First-principles data

With r2SCAN meta-GGA, we obtain for Mg4Au4GaSn3 (P-43m) a density of 8.380 g/cm³, a mean distance to the nearest neighbour of 2.740 Å, a lattice constant a of 6.381 Å and a mean distance from the Sn site to its 4 nearest neighbours of 2.787 Å.

With GGA-PBEsol, we obtain for WAl2Cu (P4/mmm) a density of 8.914 g/cm³, a mean distance to the nearest neighbour of 2.631 Å, a lattice constant a of 2.721 Å, a lattice constant c of 7.583 Å and a mean distance from the Al site to its 12 nearest neighbours of 2.709 Å.